Calculations on Pb2(C2O4)Cl2 (C2/m) with r²SCAN yield a theoretical VBM–CBM gap of 3.27 eV.
Calculations on Gd4CCl6 (Pbam, #55) with HSE06 yield a theoretical VBM–CBM gap of 0.00 eV.
Calculations on Ca3SmSb3 (Cc) with HSE06 (remark: 4f levels left out) yield a theoretical VBM–CBM gap of 0.86 eV.
As measured, Bi2Te3 (phase not stated) has a band gap of 0.13 eV (single crystal, 298 K, indirect, from absorption edge shape, optical transmission). With HSE06, we obtain for Bi2Te3 (C2/m) a theoretical VBM–CBM gap of 0.53 eV.
Calculations on Sr2GaSnAs (P21/m) with HSE06 yield a theoretical VBM–CBM gap of 0.15 eV.
With r2SCAN+rVV10, we obtain for PtRu2N10H30Cl10 (C2/m, #12) a theoretical VBM–CBM gap of 0.31 eV.
Calculations on SrMg2Ag2Sn2 (R-3m) with HSE06 yield a theoretical VBM–CBM gap of 0.00 eV.
Calculations on InBaCl3 (P2_1/m, #11) with HSE06 yield a theoretical VBM–CBM gap of 4.05 eV.
Calculations on La2Ir2Sn (Immm) with HSE06 yield a theoretical VBM–CBM gap of 0.00 eV.
Calculations on Cu3LaRb2F12 (R-3m, #166) with HSE06 yield a theoretical VBM–CBM gap of 0.00 eV.
Calculations on C9H7NO2 (P2_1, #4) with HSE06 yield a theoretical VBM–CBM gap of 3.67 eV.
With r²SCAN, we obtain for CuCaGe2O6 (P2_1/c, #14) a theoretical VBM–CBM gap of 1.57 eV.
With HSE06, we obtain for PaLiS3 (C2/m, #12) a theoretical VBM–CBM gap of 2.86 eV.
With HSE06, we obtain for CeCsF5 (Immm, #71) a theoretical VBM–CBM gap of 5.23 eV.
Calculations on Np2AgRb3O9 (P-3m1, #164) with HSE06 yield a theoretical VBM–CBM gap of 2.17 eV.
With HSE06, we obtain for Na2DyHoS4 (P2/m) (remark: 4f levels left out) a theoretical VBM–CBM gap of 3.21 eV.